First-principles data

gas-phase transition state leading from Al(CH3)3 + Si(NH2)(OSiH3)3 to Al(CH3)2(NH2) + Si(CH3)(OSiH3)3, singlet path; second reactant: a molecular model of an amino group on oxide; surface modeled: silicon oxynitride
functional: ωB97X-D3(BJ)
length of the developing silicon–carbon bond: 2.24 Å
MBO of the forming Si–C bond: 0.56

N_O in amorphous Ga-Zn oxide (Ga:Zn = 2:1), 0 charge state, N coordinated to three Ga atoms at 1.92, 1.93 and 1.95 Å
functional: r²SCAN
remark: a learned potential made the glass
atoms-in-molecules (AIM) charge on that nitrogen atom: -1.17 e